Formula, Symmetry, Theory, Incompressibility [GPa]
Rh2IrSe6 (rhodium iridium selenide), C2/m, DFT (r2SCAN), 109
BaRu4Sb12, Im-3, DFT (r2SCAN), 100